formula  system  functional  calculated direct band gap [eV]
PtS4Zr  2D slab  revPBE  1.081